Calculated properties

Within N12, the Mg-Mn-Au-Sn compound MgMnAu₃Sn (R3m) (remark: not the ground state; doubtful: the cell and its end members may not have kept one structure) is found to have an energy of mixing from MgMn4Sn and MgAu4Sn in the F-43m structure of 62.77 meV/atom.